Simulation summary

Crystal  Symmetry  Method  Remark  Formation enthalpy [eV/atom]
monoclinic Pb3Sn2S3TeSe  Cm  PET-MAD-S 1.6 (machine-learned potential)  -  -0.54
monoclinic Sr3NiAg  C2/m  hybrid DFT (HSE06)  doubtful: it includes the strain energy of another functional's geometry  -0.08